At the RPBE level, Ag substituting for Ni at the Σ5 (310)[001] symmetric tilt grain boundary in CsCl-type NiAl (one solute atom per 0.78 nm²) (remark: not checked against measurements) shows a solute binding energy at the most stable site relative to a substitutional site in bulk NiAl, negative if bound of -0.71 eV.

According to r2SCAN, Cu substituting for Ni at the coincidence interface of NiAl(110) with O-terminated α-quartz SiO2(0001) (substituting for Ni 1.5 Å from the interface plane, one solute atom per 1.74 nm², matched at 15:8 surface cells, rotated by 30°, SiO2 strained by 2.9% and 0.8%) (remark: not checked against measurements; an idealized interface, with no sites tried inside the SiO2; the partner has distorted) has a solute segregation energy, referenced to a substitutional site in bulk NiAl (negative values favour segregation) of -0.54 eV.